monoclinic FeCo3Pt (P21/m, monoclinic); r2SCAN; platinum electric field gradient (Vzz): -3.91 ×10²¹ V/m²; asymmetry parameter of the electric field gradient at Pt: 0.42